DFT results

r2SCAN+rVV10 gives the reaction Ru(tmm)(CO)3 → Ru(tmm)(CO)2* + CO* (Ru(tmm)(CO)3 = tricarbonyl(trimethylenemethane)ruthenium) at a full inhibitor layer of aniline (bound by aniline → C6H6N* + ½ H2; 2.6 per nm²), less one molecule per cell, on bare Mo(110) slab (1.54 nm² cell) (remark: not checked against measurements) an E(adsorbed products) − E(separated reactants) of -4.20 eV.
r2SCAN+rVV10//rev-vdW-DF2 predicts that loss of one F atom from adsorbed SiH₃F to the surface, forming SiH₃* and F*, on Si-terminated NbSi₂(101̄2) (remark: not checked against measurements) has a ΔE_rxn (species adsorbed separately) of -0.14 eV.